Computed values

formula & space group & system & functional & remark & result \\
\hline
B4UW & Cmmm & - & SevenNet-l3i5 (machine-learned potential) & - & volume per atom 11 Å³ per atom \\
CdS4TeZn4 & I4/m & - & HSE06 & doubtful: it includes the strain energy of another functional's geometry & formation energy -0.5 eV atom⁻¹ \\
BrCsFeI2 & C2/m & moments aligned ↑↑↓ & PBEsol+U & - & largest atomic spin magnetic moment 3.646 μ_B; relative energy ΔE (FM start = 0) -0.076 meV per Fe atom \\
AlGa6PSb6 & Imm2 & (001) in-plane biaxial strain of -3%, no out-of-plane cell relaxation & PET-OMat-S (machine-learned potential) & - & strain energy per atom 19.14 meV atom⁻¹; mean in-plane stress σ_∥ (positive = tensile) -3.839 GPa \\